DFT results

With a mean-field microkinetic model on r²SCAN+rVV10//rev-vdW-DF2 (worse than guessing on published processes), we obtain for thermal ALD of Ru on Ru(0001) from Ru(CH3)Cp(CO)2, then O2, then NH3 (doses: 10 Pa for 2 s then 100 Pa for 10 s then 100 Pa for 10 s, with 5 s purges) (remark: this model missed its lab check; the model has no sink for the precursor's carbon, so any that stays limits growth; no sign that the precursor is stable) a highest temperature of the ALD window, scanned from 50 to 400 °C of 400 °C.
Calculations on thermal ALD of Ir on Ir(211) using Ir(acac)(CO)$_2$ and H$_2$ (doses: 10 Pa for 2 s then 100 Pa for 10 s, with 5 s purges, acac: acetylacetonate) with a mean-field microkinetic model on optB88-vdW//rev-vdW-DF2 (worse than guessing on published processes) (remark: this model missed its lab check; every site acts as a step edge in the model; the precursor already loosens a ligand as it lands; the model has no sink for the precursor's carbon, so any that stays limits growth; no sign that the precursor is stable) yield a highest temperature of the ALD window, scanned from 50 to 400 °C of 275 °C.
With a mean-field microkinetic model on optB88-vdW//rev-vdW-DF2 (worse than guessing on published processes), we obtain for thermal atomic layer deposition of rhodium on Rh(111) from rhodium acetylacetonate (Rh(acac)3) and N$_2$H$_4$ (doses: 10 Pa for 2 s then 100 Pa for 10 s, with 5 s purges, acac: acetylacetonate) (remark: this model missed its lab check; the model has no sink for the precursor's carbon, so any that stays limits growth; no sign that the precursor is stable) a highest temperature of the ALD window, scanned from 50 to 400 °C of 400 °C.
Calculations on thermal atomic layer deposition of Mo on Mo(110) using Mo(CH$_2$CHCH$_2$)$_4$, O$_3$ and H$_2$, pulsed in that order (doses: 10 Pa for 2 s then 100 Pa for 10 s then 100 Pa for 10 s, with 5 s purges) with a mean-field microkinetic model on r²SCAN+rVV10//rev-vdW-DF2 (worse than guessing on published processes) (remark: this model missed its lab check; the precursor already loosens a ligand as it lands; the model has no sink for the precursor's carbon, so any that stays limits growth; no sign that the precursor is stable; saturation is unsure, as dense layers rebuild the surface) yield a highest temperature of the ALD window, scanned from 50 to 400 °C of 400 °C.